When the initial uptake of HfCl4 after the inhibitor benzotriazole (100 Pa; a full layer wherever it stays) on clean W(110) vs. a-Si3N4 bearing 4.3 NH2/nm² and 4.3 NH/nm² (precursor supplied at 10 Pa) is calculated with transition-state theory on rev-vdW-DF2//r²SCAN+rVV10 (no better than guessing on published processes) (remark: this method missed its lab check on sticking probabilities; first steps on ideal surfaces, not a film's selectivity; one patch of a glass that a learned potential made; the limits are for a further step that takes 1 s or no time; the slab has a lower form; this approach missed its lab check on selectivity; uptake on Si3N4 is rough; uptake on W(110) may be too high), the lower bound on log10 of the ratio of uptake rates, W(110) to Si3N4, at 250 °C is 17.5, the lower bound on log10 of the ratio of uptake rates, W(110) to Si3N4, at 350 °C is 12.8, the upper bound for the uptake rate on W(110) relative to that on Si3N4, as log10, at 250 °C is 20.1 and the upper bound for the uptake rate on W(110) relative to that on Si3N4, as log10, at 350 °C is 17.7.